Simulation summary

ordered Hg₀.₇₅Zn₀.₂₅S(010) surface (space group Cm), 4.0-Å-thick slab by r2SCAN => calculated E_gap 1.8 eV